pristine W(110), band of the C-C stretch of CH3 bonded to C (mixed with the rock of CH3 bonded to C; skeletal bend at S bonded to C and three W; one mode per cell) at the reacting site after the step EtSH → SEt* + H* (EtSH dissociates at a bond to H), computational cell 1.1 nm² in area / rev-vdW-DF2 (remark: the product may have lower forms) / mean length of the bonds involved in the stretch 1.515 Å
aqueous half-reaction [WF5(OH)] + e⁻ ⇌ [WF5(OH)]⁻ / r2SCAN-D4/SMD//B3LYP-D4 with no outer waters and a literature proton hydration energy (remark: the same calculation in ωB97M-V/SMD missed its lab check; the method's mean absolute error on like measurements is 0.26 V) / E° vs SHE 0.07 V
amorphous In-Ga-Zn oxide (In:Ga:Zn = 1:3:2), Ga atom (with a share of the trapped electrons; neighbours O at 1.84, 1.90 and 2.18 Å; H at 1.84 Å; nearest metal Ga at 2.38 Å; 1.49 Å from the defect) at an O vacancy holding one H (charge -1; as H on metal; the missing O was bonded to 2 Ga and 1 Zn; nearest metals Ga at 1.5 Å, Ga at 1.7 Å, Zn at 2.3 Å, Ga at 3.2 Å and Ga at 3.3 Å) / r2SCAN meta-GGA (remark: not checked against measurements; a learned potential made the glass; metals trap two of the electrons, and in HSE06 such forms are almost never as stable as charge +1; without the cell's charged background, about 0.2 eV higher per unit of positive charge; with the core hole its sign may differ) / Ga 1s binding energy shift without final-state effects, relative to the Ga average in the defect-free film -0.04 eV / initial-state Ga 1s core-level binding energy shift relative to the same atom in the defect-free structure 0.14 eV
product complex of the vapor-phase ligand redistribution MoO2F2 + SiH(CH3)3 → MoH(O)2F + SiF(CH3)3, calculated as a singlet / PBE0-D3(BJ)//ωB97X-D3(BJ) (remark: not checked against measurements) / enthalpy minus the summed enthalpies of the isolated reactants, all at 298 K -59.1 kJ/mol
hydroxylated m-HfO2(-111) with 2.3 terminal and 2.3 bridging OH groups per nm², band of the antisymmetric N-C stretch of CH3 bonded to N (one mode per cell) at the reacting site after the step O-H* + SiMe2(NMe2)2 → O-SiMe2(NMe2)* + HNMe2, computational cell 1.3 nm² in area / rev-vdW-DF2 (remark: such values missed their lab check in r2SCAN+rVV10; the product may have lower forms) / harmonic frequency 1008 cm⁻¹
CH3CH2I* → CH2CH2I* + H* step on the (111) facet of Ir precovered with 1.9 hfac per nm², 1.61 nm² cell, hfac: hexafluoroacetylacetonate / r2SCAN+rVV10//rev-vdW-DF2 (remark: not checked against measurements) / energy of reaction with all species adsorbed separately 0.00 eV
tetragonal MoSi2(110) ∥ TiN(001) coincidence interface with Al on an Mo site, 1 solute per 1.06 nm², 6:12 surface unit cell match, twist angle 1.7°, TiN strain 2.7% and -3.8% / r2SCAN meta-GGA (remark: not checked against measurements; an idealized interface, with no sites tried inside the TiN; a lower, rearranged form isn't counted) / substitutional-solute segregation energy to the MoSi2 fracture surface from bulk MoSi2 (negative for favorable segregation) -3.23 eV
the gas-phase ligand exchange Ir(EtCp)(CO)2 + AlH3 → IrH(CO)2 + AlH2(EtCp) / PBE0-D3(BJ) on a saddle from the learned potential OrbMol-v2 (remark: not checked against measurements; DFT didn't confirm this saddle) / relative electronic energy of the singlet TS for step 2 of 2 (separated reactants taken as zero) -62.5 kJ/mol
solid Os(C14H20Si2) (C14H20Si2 has SMILES C[Si](C)(c1ccc[cH-]1)[Si](C)(C)[c-]1cccc1), molecular crystal, space group P21/c, Z = 4 in the primitive cell / rev-vdW-DF2 / mean distance between bonded osmium and carbon atoms 2.198 Å / closest intermolecular C···H contact 2.56 Å / shortest intermolecular hydrogen–hydrogen contact distance 2.20 Å / shortest intermolecular carbon–carbon contact distance 3.61 Å / closest intermolecular Os···C contact 4.04 Å
clean titanium (0001) surface, ordered monolayer of the phosphonic acid C12H27O3P (R-PO(OH)2 → RPO3H* + ½ H2, R = dodecyl), surface density 3.85 molecules per nm², 2 in each cell / rev-vdW-DF2 (remark: not checked against measurements; r2SCAN+rVV10's magnetism here may be an artefact; a packing that reacted further is lower, so the layer may not last; without spin, though the layer may be magnetic) / reaction energy per molecule relative to the uncoated surface and gas-phase molecules (negative = favorable) -4.72 eV / areal reaction energy ΔE/A (uncoated surface and gas as reference, ΔE < 0 favorable) -18.2 eV/nm²
sulfur-substituted Zn0.67Mg0.33O in the layered hexagonal structure held planar, with 2.08% of anion sites occupied by S, cell and ions relaxed to zero stress, single Zn32Mg16O47S SQS cell / r2SCAN+rVV10 / ECN(Zn) 4.5 / mean interatomic distance from Zn to its bonded neighbors 2.037 Å / ECN(Mg) 4.7 / mean interatomic distance from Mg to its bonded neighbors 2.031 Å / ECN(O) 4.6 / mean interatomic distance from O to its bonded neighbors 2.033 Å
Ni(CO)4 adsorbed on Si-terminated NiSi2(111) precovered with 15.6 Ni per nm², 1.15 nm² cell / r2SCAN+rVV10//rev-vdW-DF2 (remark: the same calculation in rev-vdW-DF2 missed its lab check on clean surfaces; an adsorbed state may be short-lived; it may split as it lands) / adsorbate binding energy (negative = attractive) -1.51 eV
gas-phase abstraction Al(CH3CH(CH3)O)(CH3)2 + NH2 → Al(CH3CH(CH3)O)(CH2)(CH3) + NH3 / ωB97M-V//ωB97X-D3(BJ) / ratio of the Eckart tunneling-corrected to the uncorrected rate constant for the highest TS at 100 °C 1 / ratio of the Eckart tunneling-corrected to the uncorrected rate constant for the highest TS at 200 °C 1 / ratio of the Eckart tunneling-corrected to the uncorrected rate constant for the highest TS at 300 °C 1 / ratio of the Eckart tunneling-corrected to the uncorrected rate constant for the highest TS at 400 °C 1
wurtzite AlN (space group P63mc), Li on Al's site next to interstitial H, charge +1, spin 1, about Cs symmetry, nucleus: N with 3 Al at 1.85 to 1.86 Å and 1 Li at 1.90 Å, 3.37 Å from the atom with the most spin / HSE06 hybrid DFT (remark: the ground state is unsure) / isotropic part of the nitrogen-14 hyperfine tensor 1.67 MHz / nitrogen-14 anisotropic hyperfine parameter (A∥ − a)/2 1.01 MHz / e²Qq/h (¹⁴N) -0.20 MHz / quadrupolar asymmetry parameter η_Q 0.35 / integrated spin magnetization in the atom's Voronoi volume 0.057 electrons / l = 0 projected spin population in the atom's PAW sphere 0.002 electrons
4-atom Rh cluster on the bare α-MoO3(010) surface, most stable cluster geometry obtained, surface reaction not included / HSE06+D3(BJ)//r2SCAN+rVV10 (remark: the same calculation in r2SCAN+rVV10 missed its lab check; an atom lies within the surface; includes a change of depth between the clusters) / energy to split into supported clusters of 2 and 2 atoms 1.12 eV
RhCl(CO)2* → RhCl(CO)* + CO* on MnP-type RhSi(011) (axes b < a < c), Si termination, 12.6 Si per nm² precoverage, slab area 1.58 × 10⁻¹⁴ cm² per cell / rev-vdW-DF2 (remark: this method missed its lab check on clean surfaces' barriers; the surface itself rearranges; an adsorbed state may be short-lived; it may split as it lands; the search may have missed a lower arrangement of the layer; only an estimate, as no saddle converged) / transition-state energy relative to the adsorbed reactant 1.10 eV
amorphous gallium zinc oxide with an atomic Ga:Zn ratio of 5:1, 102 O atoms, quenched structure 7, no defects / LAK on r2SCAN geometries (remark: such values missed their lab check; a learned potential made the glass) / site-averaged absolute value of C_Q for ¹⁷O (all O sites) 4.90 MHz / average absolute nuclear quadrupole coupling constant (C_Q) of ¹⁷O for the 92 sites with 3-fold metal coordination 5.09 MHz / average absolute nuclear quadrupole coupling constant (C_Q) of ¹⁷O for the 9 sites with 4-fold metal coordination 3.02 MHz
hexagonal GaN, Sb_Ga, uncharged / HSE06 (partly with r2SCAN force constants) + T-matrix (remark: not checked against measurements) / ν_res, lowest resonant scattering frequency of phonons, sharp or broad, from phase shifts 2.7 THz
HfSiO4 (space group I41/amd), migration of the Be interstitial, path: the lowest for long-range travel along one line, charge +2 / DFT (PBEsol) (remark: not checked against measurements) / barrier height for migration 0.33 eV / migration volume (positive if pressure raises the barrier) 0.5 Å^3 / slope of migration energy vs. tensile biaxial strain in the (001) plane -25 meV/% / minimum strain derivative of the migration barrier over orientations, uniaxial stress along [100] (tensile strain positive) -19 meV/% / highest change in migration barrier per unit tensile strain over all orientations, uniaxial stress along [100] -5 meV/%
β-Si3N4 (space group P63/m), Ge on Si's site next to Ge on Si's site, net spin 1 μB at charge -1 and 0 μB at charge -2, in a metastable form at charge -2 / HSE06 hybrid DFT (remark: one charge is never the lowest (negative U)) / transition level ε(-1/-2) measured from the VBM 5.09 eV / transition level ε(-1/-2) measured down from the CBM 0.67 eV
single Cd atom on suspended single-layer GaS with one V_S in the top face / HSE06+rVV10 on r2SCAN+rVV10 geometries (remark: not checked against measurements) / out-of-plane diffusion barrier across the sheet from the top side, from the landing site 2.09 eV / out-of-plane diffusion barrier across the sheet from the bottom side, from the landing site 1.93 eV
reaction MoH2Cp2* + O* → MoH2(Cp)* + cyclo[CH(O)CHCHCHCH]* on Mo(111) / harmonic transition-state theory on optB88-vdW//rev-vdW-DF2 (remark: the same calculation in rev-vdW-DF2 missed its lab check on barriers; an adsorbate's ring lies on the surface, and has nearly left its metal; the barrier may be far too high, as the path may not begin at the reactant's lowest pose; DFT didn't follow the whole path) / log10 of the forward rate constant in s⁻¹ at 200 °C, per site at unit coverages -9.5 / log10 of the forward rate constant in s⁻¹ at 300 °C, per site at unit coverages -5.5 / log10 of the forward rate constant in s⁻¹ at 400 °C, per site at unit coverages -2.7
gas-phase dissociative ionization e⁻ + WCl5(NEt2) → WCl4(NEt2)⁺ + Cl + 2 e⁻ / PBE0-D3(BJ)//ωB97X-D3(BJ) (remark: not checked against measurements) / 0 K thermochemical limit for the reaction 9.74 eV
vacant Al site near the interface of SiO2 on both polar faces of Al0.25Ga0.75N, IF 1, metal-face (0001) Al0.25Ga0.75N against SiO2, depth 5.9 Å in Al0.25Ga0.75N, NN: 4 N / r2SCAN meta-GGA (remark: one site in one model; one charge is only metastable; the defect moves or rebonds away from this site; includes a wider rearrangement of the stack; not converged with the cell's size; an unsure charge correction; the same calculation in HSE06 missed its lab check) / thermodynamic charge transition level ε(+4/+3) referenced to the Al0.25Ga0.75N valence band maximum -0.30 eV